## amorphous phase of In-Ga-Zn-O with 1:3:6 cation stoichiometry, O atom (neighbours Ga at 1.81 Å (which has 4 O), Ga at 1.85 Å (3 O), Zn at 2.00 Å (4 O); 2.78 Å from the defect) at an O vacancy (charge +1; the missing O was bonded to 1 In, 2 Ga and 1 Zn; nearest metals Ga at 1.7 Å, Zn at 2.2 Å, In at 2.6 Å, Ga at 2.8 Å and Ga at 3.1 Å)
HSE06 on r2SCAN geometries results
remark: a learned potential made the glass; this form is never the stable one in HSE06
s-orbital spin population in the atom's PAW sphere: 0.004 electrons
p-orbital spin population in the atom's PAW sphere: 0.043 electrons

## amorphous InGaZnO4, In atom (neighbours O at 2.04, 2.09, 2.09 and 2.60 Å; nearest metal Ga at 3.20 Å; 1.72 Å from the defect) at an O vacancy (charge +1; the missing O was bonded to 2 In and 1 Ga; nearest metals In at 1.7 Å, Ga at 1.9 Å, In at 2.3 Å, Ga at 3.7 Å and Ga at 3.7 Å)
r2SCAN meta-GGA results
remark: a learned potential made the glass; this form is never the stable one in HSE06
s-orbital spin population in the atom's PAW sphere: 0.034 electrons
p-orbital spin population in the atom's PAW sphere: 0.053 electrons
d contribution to the atomic spin moment inside the PAW sphere: 0.012 electrons

## amorphous InGaO_x (In/Ga = 1/5), O atom (neighbours Ga at 1.86 Å (which has 4 O), Ga at 1.87 Å (3 O), Ga at 1.99 Å (4 O); 3.68 Å from the defect) at an O vacancy holding one H (charge 0; as H on metal; the missing O was bonded to 1 In and 2 Ga; nearest metals In at 1.9 Å, Ga at 2.0 Å, Ga at 2.3 Å, Ga at 3.2 Å and Ga at 3.6 Å)
HSE06 on r2SCAN geometries results
remark: a learned potential made the glass; this form is never the stable one in HSE06
s-orbital spin population in the atom's PAW sphere: 0.009 electrons
p-orbital spin population in the atom's PAW sphere: 0.079 electrons

## amorphous phase of In-Ga-Zn-O with 1:4:1 cation stoichiometry, O atom (neighbours Ga at 1.82 Å (which has 4 O), Ga at 1.85 Å (3 O), Ga at 2.02 Å (5 O); 2.91 Å from the defect) at an O vacancy (charge +1; the missing O was bonded to 1 In and 2 Ga; nearest metals Ga at 1.7 Å, In at 2.2 Å, Ga at 2.7 Å, In at 3.4 Å and Ga at 3.4 Å)
r2SCAN meta-GGA results
remark: a learned potential made the glass; this form is never the stable one in HSE06
s-orbital spin population in the atom's PAW sphere: 0.008 electrons
p-orbital spin population in the atom's PAW sphere: 0.033 electrons

## amorphous phase of In-Ga-Zn-O with 1:3:2 cation stoichiometry, Zn atom (neighbours O at 1.89, 1.89 and 1.93 Å; H at 1.86 Å; nearest metal Zn at 2.86 Å; 1.86 Å from the defect) at interstitial H (charge 0; as H on metal; nearest metals Zn at 1.7 Å, Zn at 1.9 Å, Zn at 2.7 Å, In at 2.8 Å and Zn at 2.8 Å)
LAK on r2SCAN geometries results
remark: a learned potential made the glass; this form is never the stable one in HSE06
s-orbital spin population in the atom's PAW sphere: -0.008 electrons
p-orbital spin population in the atom's PAW sphere: 0.005 electrons
d contribution to the atomic spin moment inside the PAW sphere: 0.043 electrons

## amorphous InZnO_x (In/Zn = 1/3), In atom (neighbours O at 2.06, 2.20, 2.20, 2.22 and 2.24 Å; nearest metal Zn at 3.39 Å; 5.4 Å from the defect) at an O vacancy (charge +1; the missing O was bonded to 1 In and 3 Zn; nearest metals In at 1.9 Å, Zn at 2.2 Å, Zn at 2.5 Å, Zn at 2.5 Å and In at 3.3 Å)
r2SCAN meta-GGA results
remark: a learned potential made the glass; it may ionize in a larger cell; this form is never the stable one in HSE06
s-orbital spin population in the atom's PAW sphere: 0.004 electrons
p-orbital spin population in the atom's PAW sphere: 0.000 electrons
d contribution to the atomic spin moment inside the PAW sphere: 0.000 electrons

## amorphous In-Ga-Zn oxide (In:Ga:Zn = 2:1:1), In atom (neighbours O at 2.10, 2.13, 2.15, 2.24 and 2.32 Å; nearest metal Ga at 3.04 Å; 2.23 Å from the defect) with the most spin in its sphere at an O vacancy (charge +1; the missing O was bonded to 2 In and 2 Zn; nearest metals Zn at 2.2 Å, In at 2.2 Å, In at 2.3 Å, Zn at 2.5 Å and Zn at 3.5 Å)
r2SCAN meta-GGA results
remark: a learned potential made the glass; it may ionize in a larger cell; this form is never the stable one in HSE06
s-orbital spin population in the atom's PAW sphere: 0.042 electrons
p-orbital spin population in the atom's PAW sphere: 0.022 electrons
d contribution to the atomic spin moment inside the PAW sphere: 0.005 electrons

## amorphous InZnO_x (In/Zn = 5/1), In atom (neighbours O at 2.05, 2.07, 2.16, 2.17 and 2.22 Å; nearest metal Zn at 2.91 Å; 4.12 Å from the defect) at interstitial H (charge 0; as H on metal; nearest metals Zn at 1.7 Å, In at 2.1 Å, In at 3.0 Å, In at 3.1 Å and In at 3.2 Å)
HSE06 on r2SCAN geometries results
remark: a learned potential made the glass; the structure isn't a minimum in HSE06; this form is never the stable one in HSE06
s-orbital spin population in the atom's PAW sphere: -0.001 electrons
p-orbital spin population in the atom's PAW sphere: 0.000 electrons
d contribution to the atomic spin moment inside the PAW sphere: 0.000 electrons

## amorphous InGaO_x (In/Ga = 1/2), In atom (neighbours O at 2.10, 2.11, 2.13, 2.26, 2.31 and 2.34 Å; nearest metal Ga at 3.09 Å; 4.88 Å from the defect) at an O vacancy (charge +1; the missing O was bonded to 3 Ga; nearest metals Ga at 1.9 Å, Ga at 2.0 Å, Ga at 2.5 Å, In at 3.2 Å and Ga at 3.3 Å)
HSE06 on r2SCAN geometries results
remark: a learned potential made the glass; it may ionize in a larger cell; this form is never the stable one in HSE06
s-orbital spin population in the atom's PAW sphere: 0.003 electrons
p-orbital spin population in the atom's PAW sphere: 0.001 electrons
d contribution to the atomic spin moment inside the PAW sphere: 0.000 electrons

## amorphous Ga-Zn oxide (Ga:Zn = 5:1), Ga atom (neighbours O at 1.91, 1.95, 2.03 and 2.16 Å; nearest metal Ga at 2.86 Å; 2.02 Å from the defect) with the most spin in its sphere at an O vacancy (charge +1; the missing O was bonded to 2 Ga and 2 Zn; nearest metals Ga at 2.0 Å, Ga at 2.1 Å, Zn at 2.5 Å, Zn at 2.7 Å and Ga at 3.1 Å)
HSE06 on r2SCAN geometries results
remark: a learned potential made the glass; this form is never the stable one in HSE06
s-orbital spin population in the atom's PAW sphere: 0.206 electrons
p-orbital spin population in the atom's PAW sphere: 0.080 electrons
d contribution to the atomic spin moment inside the PAW sphere: 0.000 electrons

## amorphous phase of In-Ga-Zn-O with 1:2:1 cation stoichiometry, Ga atom (neighbours O at 1.82, 1.83 and 1.90 Å; H at 2.20 Å; nearest metal Zn at 2.74 Å; 1.72 Å from the defect) with the most spin in its sphere at an O vacancy holding one H (charge 0; as H on metal; the missing O was bonded to 1 In, 2 Ga and 1 Zn; nearest metals Ga at 1.7 Å, In at 1.8 Å, Ga at 2.1 Å, Zn at 2.6 Å and Zn at 3.6 Å)
r2SCAN meta-GGA results
remark: a learned potential made the glass; this form is never the stable one in HSE06
s-orbital spin population in the atom's PAW sphere: 0.068 electrons
p-orbital spin population in the atom's PAW sphere: 0.093 electrons
d contribution to the atomic spin moment inside the PAW sphere: 0.013 electrons

## amorphous GaZnO_x (Ga/Zn = 1/2), Zn atom (neighbours O at 1.93, 1.97 and 2.02 Å; H at 2.25 Å; nearest metal Zn at 2.89 Å; 2.18 Å from the defect) at an O vacancy holding one H (charge 0; as H on metal; the missing O was bonded to 1 Ga and 3 Zn; nearest metals Ga at 1.8 Å, Zn at 2.1 Å, Zn at 2.2 Å, Zn at 3.0 Å and Ga at 3.3 Å)
r2SCAN meta-GGA results
remark: a learned potential made the glass; this form is never the stable one in HSE06
s-orbital spin population in the atom's PAW sphere: 0.018 electrons
p-orbital spin population in the atom's PAW sphere: 0.014 electrons
d contribution to the atomic spin moment inside the PAW sphere: 0.015 electrons

## amorphous Ga-Zn oxide (Ga:Zn = 2:1), Zn atom (neighbours O at 1.92, 1.96, 1.97 and 1.98 Å; nearest metal Ga at 2.87 Å; 4.61 Å from the defect) at an O vacancy (charge +1; the missing O was bonded to 3 Ga; nearest metals Ga at 1.6 Å, Ga at 1.9 Å, Ga at 2.1 Å, Zn at 3.2 Å and Ga at 3.2 Å)
HSE06 on r2SCAN geometries results
remark: a learned potential made the glass; this form is never the stable one in HSE06
s-orbital spin population in the atom's PAW sphere: 0.002 electrons
p-orbital spin population in the atom's PAW sphere: 0.004 electrons
d contribution to the atomic spin moment inside the PAW sphere: 0.003 electrons

## amorphous phase of In-Ga-Zn-O with 2:1:2 cation stoichiometry, O atom (neighbours Zn at 1.94 Å (which has 4 O), Ga at 2.00 Å (5 O), In at 2.24 Å (5 O), In at 2.26 Å (5 O); 2.63 Å from the defect) at interstitial H (charge 0; as H on metal; nearest metals Zn at 1.7 Å, Zn at 1.8 Å, In at 2.9 Å, In at 3.3 Å and In at 3.5 Å)
LAK on r2SCAN geometries results
remark: a learned potential made the glass; the structure isn't a minimum in HSE06; this form is never the stable one in HSE06
s-orbital spin population in the atom's PAW sphere: 0.003 electrons
p-orbital spin population in the atom's PAW sphere: 0.085 electrons

## amorphous phase of In-Ga-Zn-O with 3:1:2 cation stoichiometry, In atom (neighbours O at 2.05, 2.08, 2.14, 2.17 and 2.19 Å; nearest metal In at 3.36 Å; 5.17 Å from the defect) at an O vacancy (charge +1; the missing O was bonded to 1 In, 1 Ga and 2 Zn; nearest metals Ga at 1.8 Å, In at 2.0 Å, Zn at 2.6 Å, Zn at 2.8 Å and Zn at 2.9 Å)
r2SCAN meta-GGA results
remark: a learned potential made the glass; the structure isn't a minimum in HSE06; this form is never the stable one in HSE06
s-orbital spin population in the atom's PAW sphere: 0.002 electrons
p-orbital spin population in the atom's PAW sphere: 0.002 electrons
d contribution to the atomic spin moment inside the PAW sphere: 0.001 electrons

## amorphous GaZnO_x (Ga/Zn = 1/1), Zn atom (neighbours O at 1.86, 1.92 and 1.96 Å; H at 1.77 Å; nearest metal Zn at 3.06 Å; 1.77 Å from the defect) at interstitial H (charge 0; as H on metal; nearest metals Zn at 1.8 Å, Zn at 1.9 Å, Zn at 3.0 Å, Ga at 3.2 Å and Zn at 3.3 Å)
LAK on r2SCAN geometries results
remark: a learned potential made the glass; the structure isn't a minimum in HSE06; this form is never the stable one in HSE06
s-orbital spin population in the atom's PAW sphere: -0.009 electrons
p-orbital spin population in the atom's PAW sphere: 0.017 electrons
d contribution to the atomic spin moment inside the PAW sphere: 0.068 electrons

## amorphous InZnO_x (In/Zn = 2/1), Zn atom (neighbours O at 1.90, 1.94, 1.95 and 2.07 Å; nearest metal In at 2.97 Å; 4.34 Å from the defect) at interstitial H (charge 0; as H on metal; nearest metals Zn at 1.7 Å, In at 2.1 Å, Zn at 3.0 Å, Zn at 3.3 Å and In at 3.4 Å)
HSE06 on r2SCAN geometries results
remark: a learned potential made the glass; the structure isn't a minimum in HSE06; this form is never the stable one in HSE06
s-orbital spin population in the atom's PAW sphere: 0.001 electrons
p-orbital spin population in the atom's PAW sphere: 0.007 electrons
d contribution to the atomic spin moment inside the PAW sphere: 0.009 electrons

## amorphous InGaO_x (In/Ga = 1/1), Ga atom (neighbours O at 1.81, 1.81 and 1.83 Å; nearest metal Ga at 3.04 Å; 1.98 Å from the defect) with the most spin in its sphere at an O vacancy (charge +1; the missing O was bonded to 2 In and 1 Ga; nearest metals Ga at 2.0 Å, In at 2.1 Å, In at 2.2 Å, Ga at 3.7 Å and In at 3.7 Å)
r2SCAN meta-GGA results
remark: a learned potential made the glass; this form is never the stable one in HSE06
s-orbital spin population in the atom's PAW sphere: 0.038 electrons
p-orbital spin population in the atom's PAW sphere: 0.052 electrons
d contribution to the atomic spin moment inside the PAW sphere: 0.010 electrons

## amorphous phase of In-Ga-Zn-O with 1:1:2 cation stoichiometry, O atom (neighbours Ga at 1.87 Å (which has 3 O), Zn at 1.90 Å (3 O), In at 2.11 Å (5 O); 2.89 Å from the defect) at an O vacancy (charge +1; the missing O was bonded to 2 In, 1 Ga and 1 Zn; nearest metals Ga at 1.9 Å, In at 2.1 Å, Zn at 2.5 Å, In at 2.7 Å and Ga at 3.0 Å)
r2SCAN meta-GGA results
remark: a learned potential made the glass; this form is never the stable one in HSE06
s-orbital spin population in the atom's PAW sphere: 0.006 electrons
p-orbital spin population in the atom's PAW sphere: 0.038 electrons

## glassy Ga2O3, Ga atom (neighbours O at 1.80, 1.82, 1.84 and 1.85 Å; nearest metal Ga at 2.83 Å; 2.65 Å from the defect) at interstitial H (charge 0; as H on metal; nearest metals Ga at 1.8 Å, Ga at 2.2 Å, Ga at 2.6 Å, Ga at 2.8 Å and Ga at 3.4 Å)
LAK on r2SCAN geometries results
remark: a learned potential made the glass; this form is never the stable one in HSE06
s-orbital spin population in the atom's PAW sphere: -0.001 electrons
p-orbital spin population in the atom's PAW sphere: -0.002 electrons
d contribution to the atomic spin moment inside the PAW sphere: 0.000 electrons

## amorphous In-Ga oxide (In:Ga = 3:1), Ga atom (neighbours O at 1.81, 1.84 and 1.89 Å; nearest metal In at 2.95 Å; 1.78 Å from the defect) with the most spin in its sphere at an O vacancy (charge +1; the missing O was bonded to 3 In and 1 Ga; nearest metals Ga at 1.8 Å, In at 2.3 Å, In at 2.4 Å, In at 3.2 Å and In at 3.7 Å)
r2SCAN meta-GGA results
remark: a learned potential made the glass; it may ionize in a larger cell; this form is never the stable one in HSE06
s-orbital spin population in the atom's PAW sphere: 0.074 electrons
p-orbital spin population in the atom's PAW sphere: 0.077 electrons
d contribution to the atomic spin moment inside the PAW sphere: 0.008 electrons

## amorphous InZnO_x (In/Zn = 1/5), O atom (neighbours Zn at 1.97 Å (which has 4 O), Zn at 2.02 Å (4 O), Zn at 2.04 Å (4 O), Zn at 2.12 Å (3 O); 2.35 Å from the defect) with the most spin in its sphere at an O vacancy holding two H (charge +1; as two H on metals; the missing O was bonded to 4 Zn; nearest metals Zn at 1.8 Å, Zn at 1.9 Å, Zn at 2.3 Å, Zn at 2.4 Å and Zn at 3.1 Å)
HSE06 on r2SCAN geometries results
remark: a learned potential made the glass; the structure isn't a minimum in HSE06; this form is never the stable one in HSE06
s-orbital spin population in the atom's PAW sphere: 0.006 electrons
p-orbital spin population in the atom's PAW sphere: 0.183 electrons

## amorphous phase of In-Ga-Zn-O with 5:1:6 cation stoichiometry, In atom (neighbours O at 2.05, 2.08 and 2.10 Å; H at 2.24 Å; nearest metal In at 2.97 Å; 2.11 Å from the defect) at an O vacancy holding one H (charge 0; as H on metal; the missing O was bonded to 2 In and 2 Zn; nearest metals Zn at 1.9 Å, Zn at 2.1 Å, In at 2.1 Å, In at 2.3 Å and In at 3.7 Å)
r2SCAN meta-GGA results
remark: a learned potential made the glass; this form is never the stable one in HSE06
s-orbital spin population in the atom's PAW sphere: 0.037 electrons
p-orbital spin population in the atom's PAW sphere: 0.051 electrons
d contribution to the atomic spin moment inside the PAW sphere: 0.007 electrons

## amorphous phase of In-Ga-Zn-O with 3:1:1 cation stoichiometry, In atom (neighbours O at 2.11, 2.16, 2.17, 2.17, 2.22 and 2.35 Å; nearest metal Zn at 2.95 Å; 3.39 Å from the defect) at an O vacancy holding one H (charge 0; as H on metal; the missing O was bonded to 3 In and 1 Ga; nearest metals Ga at 1.6 Å, In at 2.3 Å, In at 2.5 Å, In at 3.6 Å and Ga at 3.8 Å)
HSE06 on r2SCAN geometries results
remark: a learned potential made the glass; it may ionize in a larger cell; this form is never the stable one in HSE06
s-orbital spin population in the atom's PAW sphere: 0.004 electrons
p-orbital spin population in the atom's PAW sphere: 0.004 electrons
d contribution to the atomic spin moment inside the PAW sphere: 0.002 electrons

## amorphous phase of In-Ga-Zn-O with 2:3:1 cation stoichiometry, In atom (neighbours O at 2.06, 2.17, 2.25 and 2.25 Å; nearest metal Zn at 2.94 Å; 3.85 Å from the defect) with the most spin in its sphere at an O vacancy holding one H (charge 0; as H on metal; the missing O was bonded to 1 In and 2 Ga; nearest metals In at 2.0 Å, Zn at 2.2 Å, In at 3.1 Å, Ga at 3.2 Å and Ga at 3.2 Å)
r2SCAN meta-GGA results
remark: a learned potential made the glass; this form is never the stable one in HSE06
s-orbital spin population in the atom's PAW sphere: 0.135 electrons
p-orbital spin population in the atom's PAW sphere: 0.081 electrons
d contribution to the atomic spin moment inside the PAW sphere: 0.009 electrons

## amorphous phase of In-Ga-Zn-O with 4:1:1 cation stoichiometry, In atom (neighbours O at 2.11, 2.15, 2.16, 2.17 and 2.20 Å; nearest metal Ga at 3.22 Å; 6.38 Å from the defect) at an O vacancy holding one H (charge 0; as H on metal; the missing O was bonded to 2 In, 1 Ga and 1 Zn; nearest metals Zn at 2.0 Å, In at 2.3 Å, In at 2.3 Å, Ga at 2.3 Å and Ga at 3.3 Å)
r2SCAN meta-GGA results
remark: a learned potential made the glass; it may ionize in a larger cell; this form is never the stable one in HSE06
s-orbital spin population in the atom's PAW sphere: 0.005 electrons
p-orbital spin population in the atom's PAW sphere: 0.002 electrons
d contribution to the atomic spin moment inside the PAW sphere: 0.001 electrons

## amorphous In-Zn oxide (In:Zn = 1:2), O atom (neighbours Zn at 1.94 Å (which has 4 O), Zn at 1.94 Å (3 O), In at 2.28 Å (5 O), In at 2.35 Å (6 O); 2.55 Å from the defect) at an O vacancy (charge +1; the missing O was bonded to 4 Zn; nearest metals Zn at 1.9 Å, Zn at 1.9 Å, Zn at 2.0 Å, Zn at 2.4 Å and Zn at 3.4 Å)
HSE06 on r2SCAN geometries results
remark: a learned potential made the glass; it may ionize in a larger cell; this form is never the stable one in HSE06
s-orbital spin population in the atom's PAW sphere: 0.006 electrons
p-orbital spin population in the atom's PAW sphere: 0.044 electrons